Computed values

With BEEF-vdW, we obtain for Pb2ZnSnS4 (Pmm2) a heat of formation of -0.53 eV per atom.

With r2SCAN meta-GGA, we obtain for TiTaW2 (Pmmm) a heat of formation of 0.00 eV per atom.